compound  symmetry  method  result
Sc2Rh5GeB2  P4/mbm  r2SCAN meta-GGA  Drude plasma frequency 2.93 eV; RMS Fermi velocity 4.77 ×10⁵ m/s; ρ0λ product 28.4 ×10⁻¹⁶ Ω m²; smallest principal plasma frequency 1.55 eV; Drude plasma energy (maximum over directions) 4.57 eV; ρ × λ (best axis) 11.9 ×10⁻¹⁶ Ω m²
La3Co2In3  P-62m  r2SCAN meta-GGA  Drude plasma frequency 2.07 eV; RMS Fermi velocity 2.99 ×10⁵ m/s; ρ0λ product 36.9 ×10⁻¹⁶ Ω m²; smallest principal plasma frequency 1.39 eV; Drude plasma energy (maximum over directions) 2.99 eV; ρ × λ (best axis) 18.0 ×10⁻¹⁶ Ω m²
tetragonal La2Ag4InAl3  P-4m2  r2SCAN meta-GGA  Drude plasma frequency 4.79 eV; RMS Fermi velocity 5.66 ×10⁵ m/s; ρ0λ product 13.2 ×10⁻¹⁶ Ω m²; smallest principal plasma frequency 4.31 eV; Drude plasma energy (maximum over directions) 5.01 eV; ρ × λ (best axis) 11.8 ×10⁻¹⁶ Ω m²
tetragonal Y3NiPd2  P4/mmm  r2SCAN meta-GGA  Drude plasma frequency 5.72 eV; RMS Fermi velocity 6.55 ×10⁵ m/s; ρ0λ product 10.2 ×10⁻¹⁶ Ω m²; smallest principal plasma frequency 5.58 eV; Drude plasma energy (maximum over directions) 5.97 eV; ρ × λ (best axis) 10.2 ×10⁻¹⁶ Ω m²
orthorhombic Y2Zr5Ir3  Cmc2_1  r2SCAN meta-GGA  Drude plasma frequency 1.93 eV; RMS Fermi velocity 1.80 ×10⁵ m/s; ρ0λ product 25.5 ×10⁻¹⁶ Ω m²; smallest principal plasma frequency 1.30 eV; Drude plasma energy (maximum over directions) 2.62 eV; ρ × λ (best axis) 14.9 ×10⁻¹⁶ Ω m²
La2Sc3Pt4  P21/c  r2SCAN meta-GGA  Drude plasma frequency 2.03 eV; RMS Fermi velocity 2.07 ×10⁵ m/s; ρ0λ product 26.9 ×10⁻¹⁶ Ω m²; smallest principal plasma frequency 1.55 eV; Drude plasma energy (maximum over directions) 2.65 eV; ρ × λ (best axis) 16.5 ×10⁻¹⁶ Ω m²
Sc4RhGa2Al  R-3m  r2SCAN meta-GGA  Drude plasma frequency 3.44 eV; RMS Fermi velocity 4.63 ×10⁵ m/s; ρ0λ product 20.1 ×10⁻¹⁶ Ω m²; smallest principal plasma frequency 3.42 eV; Drude plasma energy (maximum over directions) 3.47 eV; ρ × λ (best axis) 19.6 ×10⁻¹⁶ Ω m²
orthorhombic V4As2N  Pbam  r2SCAN meta-GGA  Drude plasma frequency 2.66 eV; RMS Fermi velocity 2.34 ×10⁵ m/s; ρ0λ product 17.7 ×10⁻¹⁶ Ω m²; smallest principal plasma frequency 2.45 eV; Drude plasma energy (maximum over directions) 2.95 eV; ρ × λ (best axis) 15.6 ×10⁻¹⁶ Ω m²
rhombohedral Sc4Pt2AgAu  R-3m  r2SCAN meta-GGA  Drude plasma frequency 4.83 eV; RMS Fermi velocity 5.08 ×10⁵ m/s; ρ0λ product 11.3 ×10⁻¹⁶ Ω m²; smallest principal plasma frequency 4.58 eV; Drude plasma energy (maximum over directions) 4.95 eV; ρ × λ (best axis) 10.8 ×10⁻¹⁶ Ω m²
orthorhombic FeRu5  Amm2  r2SCAN meta-GGA  Drude plasma frequency 4.24 eV; RMS Fermi velocity 3.53 ×10⁵ m/s; ρ0λ product 11.1 ×10⁻¹⁶ Ω m²; smallest principal plasma frequency 3.80 eV; Drude plasma energy (maximum over directions) 4.90 eV; ρ × λ (best axis) 8.57 ×10⁻¹⁶ Ω m²
tetragonal praseodymium tetraboride  P4/mbm  r2SCAN meta-GGA  Drude plasma frequency 2.85 eV; RMS Fermi velocity 6.05 ×10⁵ m/s; ρ0λ product 39.0 ×10⁻¹⁶ Ω m²; smallest principal plasma frequency 2.56 eV; Drude plasma energy (maximum over directions) 3.36 eV; ρ × λ (best axis) 27.8 ×10⁻¹⁶ Ω m²
tetragonal Sr2MgRh4Sn3  P-4m2  r2SCAN meta-GGA  Drude plasma frequency 3.68 eV; RMS Fermi velocity 5.18 ×10⁵ m/s; ρ0λ product 19.2 ×10⁻¹⁶ Ω m²; smallest principal plasma frequency 3.39 eV; Drude plasma energy (maximum over directions) 3.82 eV; ρ × λ (best axis) 17.4 ×10⁻¹⁶ Ω m²
monoclinic CoAl2Si2  C2/m  r2SCAN meta-GGA  Drude plasma frequency 4.16 eV; RMS Fermi velocity 5.88 ×10⁵ m/s; ρ0λ product 19.0 ×10⁻¹⁶ Ω m²; smallest principal plasma frequency 3.23 eV; Drude plasma energy (maximum over directions) 4.64 eV; ρ × λ (best axis) 15.0 ×10⁻¹⁶ Ω m²
Ca3NiSi2  Pnma  r2SCAN meta-GGA  Drude plasma frequency 2.56 eV; RMS Fermi velocity 2.96 ×10⁵ m/s; ρ0λ product 27.1 ×10⁻¹⁶ Ω m²; smallest principal plasma frequency 0.90 eV; Drude plasma energy (maximum over directions) 4.22 eV; ρ × λ (best axis) 11.3 ×10⁻¹⁶ Ω m²
Ba6Al5N  R-3c  r2SCAN meta-GGA  Drude plasma frequency 0.91 eV; RMS Fermi velocity 1.52 ×10⁵ m/s; ρ0λ product 98.3 ×10⁻¹⁶ Ω m²; smallest principal plasma frequency 0.76 eV; Drude plasma energy (maximum over directions) 1.16 eV; ρ × λ (best axis) 64.4 ×10⁻¹⁶ Ω m²
cubic Ni7Pt  Fm-3m  r2SCAN meta-GGA  Drude plasma frequency 6.18 eV; RMS Fermi velocity 3.91 ×10⁵ m/s; ρ0λ product 6.28 ×10⁻¹⁶ Ω m²; transport spin polarisation 23 %
orthorhombic Mg2In5Bi  Pbam  r2SCAN meta-GGA  Drude plasma frequency 6.09 eV; RMS Fermi velocity 9.40 ×10⁵ m/s; ρ0λ product 13.5 ×10⁻¹⁶ Ω m²; smallest principal plasma frequency 5.71 eV; Drude plasma energy (maximum over directions) 6.38 eV; ρ × λ (best axis) 12.5 ×10⁻¹⁶ Ω m²
rhombohedral Cu2MnTi3S8  R-3m  r2SCAN meta-GGA  Drude plasma frequency 1.83 eV; RMS Fermi velocity 2.85 ×10⁵ m/s; ρ0λ product 43.7 ×10⁻¹⁶ Ω m²; smallest principal plasma frequency 1.73 eV; Drude plasma energy (maximum over directions) 2.01 eV; ρ × λ (best axis) 37.7 ×10⁻¹⁶ Ω m²
orthorhombic Hf5Ir6Zn  Immm  r2SCAN meta-GGA  Drude plasma frequency 4.60 eV; RMS Fermi velocity 5.78 ×10⁵ m/s; ρ0λ product 14.3 ×10⁻¹⁶ Ω m²; smallest principal plasma frequency 2.44 eV; Drude plasma energy (maximum over directions) 7.18 eV; ρ × λ (best axis) 6.07 ×10⁻¹⁶ Ω m²
cubic W3Pt2N  P4_132  r2SCAN meta-GGA  Drude plasma frequency 1.47 eV; RMS Fermi velocity 2.40 ×10⁵ m/s; ρ0λ product 58.8 ×10⁻¹⁶ Ω m²
orthorhombic ordered RhSb0.5As0.5  Pmc2_1  r2SCAN meta-GGA  Drude plasma frequency 2.90 eV; RMS Fermi velocity 3.68 ×10⁵ m/s; ρ0λ product 25.2 ×10⁻¹⁶ Ω m²; smallest principal plasma frequency 2.29 eV; Drude plasma energy (maximum over directions) 3.18 eV; ρ × λ (best axis) 21.5 ×10⁻¹⁶ Ω m²
Sc4GeSe3  Cmmm  r2SCAN meta-GGA  Drude plasma frequency 4.07 eV; RMS Fermi velocity 5.61 ×10⁵ m/s; ρ0λ product 17.4 ×10⁻¹⁶ Ω m²; smallest principal plasma frequency 4.01 eV; Drude plasma energy (maximum over directions) 4.13 eV; ρ × λ (best axis) 17.3 ×10⁻¹⁶ Ω m²
tetragonal La2IrAu3Ge4  P4mm  r2SCAN meta-GGA  Drude plasma frequency 4.33 eV; RMS Fermi velocity 6.72 ×10⁵ m/s; ρ0λ product 18.2 ×10⁻¹⁶ Ω m²; smallest principal plasma frequency 3.28 eV; Drude plasma energy (maximum over directions) 4.77 eV; ρ × λ (best axis) 15.3 ×10⁻¹⁶ Ω m²
tetragonal Mo2FeNi  P4/mmm  r2SCAN meta-GGA  Drude plasma frequency 6.01 eV; RMS Fermi velocity 5.13 ×10⁵ m/s; ρ0λ product 7.73 ×10⁻¹⁶ Ω m²; smallest principal plasma frequency 5.54 eV; Drude plasma energy (maximum over directions) 6.24 eV; ρ × λ (best axis) 7.34 ×10⁻¹⁶ Ω m²
LiGd2RhO6  P21/c  r2SCAN meta-GGA  Drude plasma frequency 0.64 eV; RMS Fermi velocity 1.01 ×10⁵ m/s; ρ0λ product 131 ×10⁻¹⁶ Ω m²; smallest principal plasma frequency 0.44 eV; Drude plasma energy (maximum over directions) 0.77 eV; ρ × λ (best axis) 92.5 ×10⁻¹⁶ Ω m²
HfZrIrPd  F-43m  r2SCAN meta-GGA  Drude plasma frequency 5.32 eV; RMS Fermi velocity 5.04 ×10⁵ m/s; ρ0λ product 8.98 ×10⁻¹⁶ Ω m²
orthorhombic Mg5Rh6Ge  Immm  r2SCAN meta-GGA  Drude plasma frequency 5.31 eV; RMS Fermi velocity 6.57 ×10⁵ m/s; ρ0λ product 11.8 ×10⁻¹⁶ Ω m²; smallest principal plasma frequency 5.24 eV; Drude plasma energy (maximum over directions) 5.39 eV; ρ × λ (best axis) 11.6 ×10⁻¹⁶ Ω m²
tetragonal Sc2RhIr  P4/mmm  r2SCAN meta-GGA  Drude plasma frequency 3.50 eV; RMS Fermi velocity 5.58 ×10⁵ m/s; ρ0λ product 25.2 ×10⁻¹⁶ Ω m²; smallest principal plasma frequency 3.33 eV; Drude plasma energy (maximum over directions) 3.83 eV; ρ × λ (best axis) 21.1 ×10⁻¹⁶ Ω m²
Mg2Pd4Al3  C2/m  r2SCAN meta-GGA  Drude plasma frequency 6.07 eV; RMS Fermi velocity 8.17 ×10⁵ m/s; ρ0λ product 11.5 ×10⁻¹⁶ Ω m²; smallest principal plasma frequency 5.52 eV; Drude plasma energy (maximum over directions) 6.73 eV; ρ × λ (best axis) 9.79 ×10⁻¹⁶ Ω m²
orthorhombic HfNi2Cu  Pmmn  r2SCAN meta-GGA  Drude plasma frequency 4.47 eV; RMS Fermi velocity 4.57 ×10⁵ m/s; ρ0λ product 12.1 ×10⁻¹⁶ Ω m²; smallest principal plasma frequency 3.33 eV; Drude plasma energy (maximum over directions) 5.18 eV; ρ × λ (best axis) 9.30 ×10⁻¹⁶ Ω m²
monoclinic Sc3S4  C2/m  r2SCAN meta-GGA  Drude plasma frequency 3.16 eV; RMS Fermi velocity 4.98 ×10⁵ m/s; ρ0λ product 25.6 ×10⁻¹⁶ Ω m²; smallest principal plasma frequency 2.73 eV; Drude plasma energy (maximum over directions) 3.63 eV; ρ × λ (best axis) 18.6 ×10⁻¹⁶ Ω m²
tetragonal BaAu6Ge2  P4/mmm  r2SCAN meta-GGA  Drude plasma frequency 4.93 eV; RMS Fermi velocity 7.94 ×10⁵ m/s; ρ0λ product 16.7 ×10⁻¹⁶ Ω m²; smallest principal plasma frequency 4.89 eV; Drude plasma energy (maximum over directions) 5.00 eV; ρ × λ (best axis) 16.3 ×10⁻¹⁶ Ω m²